## TlCd2BO3BrCl (R3)
HSE06 results
formation energy: -1.53 eV per atom

## Al2NP (P-4m2)
PET-OMAD-S (machine-learned potential) results
formation energy: -0.76 eV per atom

## NaCd2AlS4 (I-42m)
LDA results
remark: doubtful: it includes the strain energy of another functional's geometry
formation energy: -0.97 eV per atom

## BaSrZnTeO6 (F-43m)
PBEsol results
formation energy: -2.10 eV per atom